C₁₀H₁₈N₈NiO₂ in P1̄
functional: r²SCAN+rVV10
CB effective mass m_e* at 23° from the a* direction: 3.2 m0
effective electron mass along a direction 20° from [010]: 3.6 m0
effective electron mass at 18° to the ab-plane normal: 7.7 m0

Al₂Rh₂CoMnTi₂ in P4̄m2
functional: r2SCAN
compression modulus: 148 GPa

AlSc₂YS₆ in R3
functional: r2SCAN
Y-site V_zz: 1.17 ×10²¹ V/m²
asymmetry parameter η of the Y EFG tensor: 0.00
Al-site V_zz: 0.013 ×10²¹ V/m²
asymmetry parameter η of the Al EFG tensor: 0.00
magnitude of e²qQ/h at the Al site: 0.047 MHz
highest nuclear quadrupole resonance frequency of aluminum: 0.014 MHz

PaLi₂GeSe₄ in P2/m
functional: HSE06
calculated energy band gap: 1.29 eV

Na4Al3Si3O12 in P-43n
functional: r2SCAN
11 component of the elastic stiffness tensor in Voigt notation: 62.8 GPa
12 component of the elastic stiffness tensor in Voigt notation: 14.6 GPa
44 component of the elastic stiffness tensor in Voigt notation: 34.8 GPa

GaRhTaO6 in P42nm
functional: r²SCAN shifted to the HSE06 gap
n(E ⊥ c) at 589 nm: 3.41
refractive index along the c axis at 589 nm: 3.98

YPdSn in Pnma
functional: r2SCAN
remark: metallic, and in good metals electrons carry most of the heat
Pugh's ductility index (B/G): 2.36
longitudinal sound velocity v_L: 4.46 km s⁻¹
transverse sound velocity: 2.32 km s⁻¹
Debye sound velocity v_D: 2.60 km s⁻¹
Debye temperature T_D: 276 K
minimum lattice thermal conductivity κ_min: 0.64 W/(m K)

W₄MgO₁₂ in P1
functional: r²SCAN+U
average Mg Bader charge: 1.78 e
average W Bader charge: 3.09 e
average O Bader charge: -1.18 e

MnAmO3 in Pnma
functional: HSE06
largest unsigned sphere-projected magnetic moment among americium sites: 5.42 μB
largest unsigned sphere-projected magnetic moment among manganese sites: 3.32 μB

LiAg2GaF6 in P21/c
functional: r2SCAN
effective mass of electrons along the crystallographic a axis: 0.48 m0
effective mass of electrons along the crystallographic b axis: 0.50 m0
electron effective mass perpendicular to the ab plane: 0.50 m0

C₆H₁₂N₄OS in P1̄
functional: r²SCAN+rVV10
energy offset between the first and second valence bands: 0.05 eV

PdGdP in P6₃/mmc
functional: r2SCAN
absorption cross section per unit volume of a small sphere in water from 400 to 700 nm: 15 μm²/μm³
absorption cross section per unit volume of a small sphere in water from 700 to 1350 nm: 3.0 μm²/μm³

MgV4O9 in P4/n
functional: r²SCAN+U
mean local plus induced spin moment per V atom: 1 μB

Al₃CuPd₄La₂ in P4̄m2
functional: r2SCAN
ρ × λ (worst axis): 31.7 ×10⁻¹⁶ Ω m²

Sn₂PuSb in P4/mmm
functional: r²SCAN+rVV10
absorption cross section per unit volume of a small sphere in water from 400 to 700 nm: 13 μm²/μm³
absorption cross section per unit volume of a small sphere in water from 700 to 1350 nm: 3.0 μm²/μm³

Hg₇Rb₂ in P3̄m1
functional: r2SCAN
DOS at the Fermi level (SOC included): 0.34 per eV per atom

Zn₄Rh₄Sr₃ in I4̄3m
functional: r2SCAN
CIELAB lightness L*: 80
a* coordinate in CIELAB color space: 3
b* value: 4
C* (CIELAB color): 5

Mg₇La₃Ge₄ in C2/m
functional: r2SCAN
calculated energy band gap: 0.00 eV

Cu₂Tl₂GeTe₄ in Fmm2
functional: r²SCAN+rVV10
E_f: -0.18 eV per atom

Ga₃Ni₄Mn in R3̄m
functional: r2SCAN
unscreened Drude plasma energy: 5.36 eV
smallest eigenvalue of the unscreened plasma frequency tensor: 4.17 eV
lowest-energy plasmon: 15.21 eV
−ε′/ε″ (633 nm): 0.07
solar absorptance of an opaque sample: 40 %
VLT (10 nm film): 35 %

Tm2H4S in R-3m
functional: r2SCAN
average electron effective mass: 0.52 m0

Sr₅OSe₄ in I4
functional: r²SCAN+rVV10
shear modulus μ: 31.1 GPa
tensile modulus: 76.5 GPa
Poisson's coefficient ν: 0.23
crystal density: 4.58 g/cm³
B: 47.0 GPa
universal anisotropy factor A_U: 0.39

CaBF₅ in C2/c
functional: r2SCAN
average volume of calcium atoms by Bader partitioning: 12.2 Å3
average volume of boron atoms by Bader partitioning: 1.0 Å3
average volume of fluorine atoms by Bader partitioning: 17.5 Å3

UPbK₂Se₄ in P2/m
functional: r²SCAN+rVV10
magnitude of the U spin magnetic moment with spin-orbit coupling: 1.89 μB

Al₃PtMg₃Si₂ in P6̄2m
functional: r2SCAN
remark: metallic, and in good metals electrons carry most of the heat
κ_el at 300 K from the Wiedemann–Franz relation: 62 W/(m K)
Pugh's ductility index (B/G): 1.82
longitudinal sound velocity v_L: 6.12 km s⁻¹
transverse sound velocity: 3.45 km s⁻¹
Debye sound velocity v_D: 3.83 km s⁻¹
Debye temperature T_D: 443 K
minimum lattice thermal conductivity κ_min: 1.1 W/(m K)

NbNi2Te3 in P21/m
functional: r²SCAN+rVV10
free-carrier plasma frequency: 1.86 eV
root mean square (RMS) electron velocity on the Fermi surface: 2.78 ×10⁵ m/s
resistivity–mean free path product (ρλ): 43.0 ×10⁻¹⁶ Ω m²
lowest Drude plasma frequency: 0.88 eV
maximum plasma frequency: 2.78 eV
ρλ product along the best axis: 20.4 ×10⁻¹⁶ Ω m²

Ti₄Am₃YO₁₂ in P1
functional: r²SCAN+U
DOS at the Fermi level: 0.065 per eV per atom

K2MgBr3F in Immm
functional: r²SCAN+rVV10
Mg–F nearest-neighbor distance: 1.97 angstrom
Mg–Br nearest-neighbor distance: 2.67 angstrom
K–Br nearest-neighbor distance: 3.24 angstrom

Li2HfCl6 in P-31c
functional: HSE06
calculated energy band gap: 5.43 eV

Pb₂BO₃Br in P321
functional: r2SCAN
bandgap pressure coefficient α_P: -4.7 meV/GPa
calculated slope of E_g versus the natural logarithm of volume: 0.14 eV
calculated volume deformation potential of the minimum direct band gap: 0.22 eV
B: 29.6 GPa

ScCoAs2 in P4/nmm
functional: r2SCAN
saturation magnetic polarisation J_s: 0.12 T
DOS spin polarization at E_F: 34 %

LiMo3O4(PO4)3 in P-1
functional: HSE06
calculated smallest valence-to-conduction band separation at the same k-point: 2.22 eV